Calculated properties

When a neutral Si vacancy (site 1 of 3) in Si5GeSn4 (space group I-4m2) (30-atom cell) is calculated with PBEsol, the calculated gap between filled and empty levels is 0.000 eV.